* the gas-phase reaction BCpCl2 → BCl2 + Cp: a collision-limit estimate on ωB97M(2)//PBE0-D3(BJ) (remark: not checked against measurements) log₁₀ of the upper-bound high-pressure-limit rate coefficient in s⁻¹ at 200 °C -21.0, log₁₀ of the upper-bound high-pressure-limit rate coefficient in s⁻¹ at 300 °C -13.9, log₁₀ of the upper-bound high-pressure-limit rate coefficient in s⁻¹ at 400 °C -9.0
* gas-phase reaction Ir(MeCp)(chd) → Ir(chd) + MeCp, chd: 1,3-cyclohexadiene: a collision-limit estimate on ωB97M(2)//PBE0-D3(BJ) (remark: not checked against measurements) log₁₀ of the upper-bound high-pressure-limit rate coefficient in s⁻¹ at 200 °C -40.2, log₁₀ of the upper-bound high-pressure-limit rate coefficient in s⁻¹ at 300 °C -29.5, log₁₀ of the upper-bound high-pressure-limit rate coefficient in s⁻¹ at 400 °C -22.0
* gas-phase reaction InMe2(NH2) → InMe(NH2) + Me: a collision-limit estimate on r2SCAN-D4//PBE0-D3(BJ) (remark: not checked against measurements) log₁₀ of the upper-bound high-pressure-limit rate coefficient in s⁻¹ at 200 °C -8.0, log₁₀ of the upper-bound high-pressure-limit rate coefficient in s⁻¹ at 300 °C -3.4, log₁₀ of the upper-bound high-pressure-limit rate coefficient in s⁻¹ at 400 °C -0.1
* gas-phase reaction Ti(iBu)Cl3 → TiCl3 + iBu: a collision-limit estimate on ωB97M-V//PBE0-D3(BJ) (remark: not checked against measurements; unsure, as CCSD(T) disagrees) log₁₀ of the upper-bound high-pressure-limit rate coefficient in s⁻¹ at 200 °C -2.0, log₁₀ of the upper-bound high-pressure-limit rate coefficient in s⁻¹ at 300 °C 1.8, log₁₀ of the upper-bound high-pressure-limit rate coefficient in s⁻¹ at 400 °C 4.5